Simulation summary

LAK on r2SCAN geometries predicts that an In atom (neighbours O at 2.09, 2.17, 2.19, 2.34, 2.36 and 2.40 Å; nearest metal Ga at 3.00 Å; 5.04 Å from the defect) at an O vacancy holding one H (charge 0; as H on metal; the missing O was bonded to 2 In and 1 Zn; nearest metals In at 2.1 Å, Zn at 2.2 Å, In at 2.4 Å, Ga at 3.1 Å and Ga at 3.8 Å) in InGaZnO4 in a low-density amorphous state at 4.75 g/cm³ (remark: a learned potential made the glass; it may ionize in a larger cell; this form is never the stable one in HSE06) has a net s spin on the atom (in its PAW sphere) of 0.012 electrons, a net p spin on the atom (in its PAW sphere) of 0.006 electrons and a net d spin on the atom (in its PAW sphere) of 0.000 electrons.